Simulation summary

formula  space group  system  method  remark  result
wurtzite zinc oxide  #186  indium on the zinc site adjacent to nitrogen on the oxygen site (InZn–NO), spin-1/2 center with charge +1 and roughly C1 symmetry  PBEsol on HSE06 geometries  -  net spin on all the In atoms 0.00 electrons; net spin on all the N atoms 0.42 electrons; net spin on all the O atoms 0.40 electrons; net spin on all the Zn atoms 0.18 electrons
rutile tin dioxide  #136  indium on the tin site adjacent to indium on the tin site (InSn–InSn), spin-3/2 center with charge +1 and roughly C1 symmetry  HSE06  a lower, rearranged state exists; a state with opposed spins is lower; the ground state is unsure  net spin on all the In atoms -0.02 electrons; net spin on all the O atoms 3.06 electrons; net spin on all the Sn atoms -0.04 electrons
zinc-blende InP  F-43m  O on P's site next to S on P's site, charge +1, spin 1/2, about Cs symmetry  HSE06  this charge is never the stable one  net spin on all the In atoms 0.48 electrons; net spin on all the O atoms 0.10 electrons; net spin on all the P atoms 0.39 electrons; net spin on all the S atoms 0.03 electrons